Simulation summary

Calculations on the reaction Si-H* + ZnEt2 → Si-ZnEt* + C2H6 (ligand exchange on a hydrogen-ended surface) on 4H-SiC(0001) with 1 ML H (one per top Si) (simulation cell of area 0.98 nm²) with RPBE//r2SCAN+rVV10 (remark: not checked against measurements; on the hexagonally stacked one of this polytype's two terraces) yield an energy barrier relative to the adsorbed reactants of 1.98 eV, a transition state energy ETS referenced to the non-interacting reactants of 2.22 eV, a reverse barrier from the adsorbed products of 2.53 eV and an overall kinetic barrier (largest E_later − E_earlier over all pairs of states, counting desorption) of 2.22 eV.
With HSE06 ΔSCF on r2SCAN geometries, we obtain for an O atom (of a hydroxyl; neighbours In at 2.12 Å (which has 6 O), In at 2.26 Å (6 O); H at 0.976 Å; 0.98 Å from the defect) at interstitial H (charge +1; as a hydroxyl; nearest metals Ga at 2.5 Å, In at 2.6 Å, In at 2.7 Å, In at 2.8 Å and In at 2.8 Å) in amorphous In-Ga-Zn-O (In:Ga:Zn = 3:2:1) (remark: a learned potential made the glass; without the cell's charged background, about 0.2 eV higher per unit of positive charge) an O 1s core-level binding energy shift relative to the O average in the defect-free film of 1.11 eV.
With r2SCAN with a full core hole, we obtain for an O atom (neighbours Zn at 1.93 Å (which has 4 O), Zn at 2.04 Å (4 O), In at 2.21 Å (5 O), In at 2.47 Å (6 O); 2.46 Å from the defect) at an O vacancy (charge 0; the missing O was bonded to 2 In and 2 Zn; nearest metals Zn at 1.7 Å, In at 1.8 Å, In at 2.1 Å, Zn at 2.3 Å and Zn at 3.0 Å) in amorphous In-Zn oxide (In:Zn = 1:1) (1 eV broadening, energy scale calibrated to ZnO's measured peak) (remark: not checked against measurements; a learned potential made the glass) an O K-edge XAS peak cross-section (1st of 2 peaks) of 1.07 Mb and an O K-edge XAS intensity at the top of peak 2 of 2 (as a cross section) of 0.59 Mb.
With rev-vdW-DF2, we obtain for the reaction CH3Cl* → CH3* + Cl* on Rh(100) (remark: not checked against measurements) an energy of reaction with all species adsorbed separately of -1.50 eV.
Calculations on Fe interstitial migration in ZrN in Fm3̄m with PBEsol on r2SCAN geometries (remark: not checked against measurements) yield an Em (3D) of 0.21 eV and a solution energy at the highest saddle point, relative to bulk Fe of 6.49 eV.
Calculations on randomly placed Ag atoms on Mo sites in Mo in Im-3m (3.0 per 100 lattice sites, atoms at rest, averaged over directions) with r2SCAN + Kubo-Greenwood on PBEsol geometries yield a residual resistivity ρ0 of 20.9 μΩ·cm and a ratio of residual resistivity ρ0 to defect content of 7.0 μΩ cm per % of sites.
With r2SCAN+rVV10, we obtain for the reaction Si-O + HCl → Si-Cl + H-O of one molecule with one Si-O bond in amorphous phase of Al₂SiO₅ (at one Si–O bond, 1.6 Å long, picked to give a low transition state, the attacked Si bound to 4 O and the leaving O bound to 1 Si and 1 Al at 115° to the bond, once reacted) (remark: a learned potential made the glass; other bonds change too; the molecule falls apart with no barrier; the attacked bond doesn't fully break) a net atomic charge on the attacked Si (Bader) of 3.22 e, an atoms-in-molecules (AIM) net charge of the leaving oxygen of -1.51 e, a q_Bader(Cl of the molecule) of -0.79 e and a Bader charge of the transferred hydrogen of 0.68 e.
Calculations on a surface Ge atom (bonded to 3 Ge, and to Al of the adsorbate; 0.1 Å above the adsorbate-free surface's top heavy atom) beside the adsorbed product of the step Ge-H* + AlMe3 → Ge-AlMe2* + CH4 on Ge(100)-(2×1) with two H atoms per dimer, one at each end (areal coverage of 0.78 per square nanometer) with PBEsol ΔSCF on r2SCAN+rVV10 geometries (remark: its lab check passed, but had no case like this; a 3p hole stands in for the 3d one; the product may have lower forms) yield a Ge 3d5/2 core-level binding energy (CLBE, from the surface's pre-adsorption vacuum level, aligned to one measured peak) of 33.47 eV and an EB(Ge 3d5/2) − EB(substrate Ge 3d5/2) of -0.23 eV.
With r2SCAN-D4//ωB97X-D3(BJ), we obtain for the gas-phase ligand exchange InF3 + Si(CH3)3(N(CH3)2) → In(N(CH3)2)F2 + SiF(CH3)3 (remark: not checked against measurements) a ΔH‡ (298 K, singlet path, vs. separated reactants) of -67.0 kJ mol⁻¹.
With rev-vdW-DF2, we obtain for an ordered monolayer of the thiol C11H24OS (R-SH → RS* + H*, R = 11-hydroxyundecyl, H* on a surface anion) on bare monoclinic ZrO2(-111) (2.25 molecules per nm², 1 per cell) a total number of gauche linkages in the tails of 0 per cell, a mean molecule–substrate bond count of 2 per molecule and a mean S_ads–Zr_surf bond length of 2.75 Å.
Calculations on a Ga atom (neighbours O at 1.85, 1.87 and 1.91 Å; H at 1.58 Å; nearest metal Zn at 2.96 Å; 1.58 Å from the defect) at an O vacancy holding two H (charge +2; as one H on metal and a hydroxyl; the missing O was bonded to 1 Ga and 3 Zn; nearest metals Ga at 1.7 Å, Zn at 2.3 Å, Zn at 2.8 Å, Zn at 3.0 Å and Zn at 3.4 Å) in amorphous Ga-Zn-O with Ga:Zn = 1:2 with LAK on r2SCAN geometries (remark: such values missed their lab check; a learned potential made the glass) yield a gallium-71 quadrupolar coupling C_Q of -18.7 MHz and an EFG asymmetry parameter η of 0.76.
Calculations on a single Cl atom on freestanding 1L h-BN with one V_N defect (faces of the relaxed defect differ, and one is labelled the upper face) with RPBE-D3(0) on r2SCAN+rVV10 geometries (remark: r2SCAN+rVV10 missed the one such barrier measured; partly strain, at r2SCAN+rVV10's lattice constant) yield a transition-state energy ETS for penetration (isolated-atom reference) of 1.18 eV, an energy at the through-sheet transition state with respect to half a Cl₂ molecule of 2.48 eV and an energy at the transition state for passing through, with respect to adsorption on the pristine sheet of 1.80 eV.
With r2SCAN on r2SCAN+rVV10 geometries, we obtain for an O atom (bonded to C; O-C 1.13 Å) of intact adsorbed Mo(CO)6 on pristine β-Ga₂O₃(010) (areal coverage of 0.73 per square nanometer) (remark: the surface is metastable, as it has a lower form; less sure, as electrons probably drifted into a level that the hole pulls down) a Bader charge of O with the core hole (hole charge included) of -0.66 e and a Bader electron gain ΔN of the adsorbate in response to core ionization (overestimates the transferred charge) of 0.27.
Calculations on the pre-reaction complex of the gas-phase protolysis MoBr₄ + CH₃CH(CH₃)OH → Mo(CH₃CH(CH₃)O)Br₃ + HBr (total spin 1) with ωB97X-D3(BJ) yield a Mo-Br bond length (bond that breaks during the reaction) of 2.40 Å, a Mo-Br Mayer bond order (bond broken by the reaction) of 1.05, a H-O bond length (bond that breaks during the reaction) of 0.97 Å, a H-O Mayer bond order (bond broken by the reaction) of 0.94, a Mo–O distance (bond formed in the reaction) of 2.23 Å and a Mayer bond order of the Mo–O bond formed in the reaction of 0.25.
With ωB97M-V//ωB97X-D3(BJ), we obtain for the gas-phase adduct of ScClF₂ with HF preceding protonolysis to ScF₃ and HCl (spin multiplicity 1) (remark: not checked against measurements) a relative enthalpy at 298 K (vs. separated reactants) of -77.9 kJ mol⁻¹.
With LAK on r2SCAN geometries, we obtain for an O atom (bonded to 3 In and 1 Ga; 3.14 Å from the defect) at interstitial H (charge -1; as H on metal; nearest metals In at 1.8 Å, Ga at 2.3 Å, In at 2.9 Å, In at 2.9 Å and In at 3.7 Å) in amorphous In-Ga-Zn oxide (In:Ga:Zn = 10:1:1) (remark: such values missed their lab check; a learned potential made the glass; usually not the lowest form at this charge) a ¹⁷O quadrupole coupling C_Q (eQV_zz/h) of 2.63 MHz.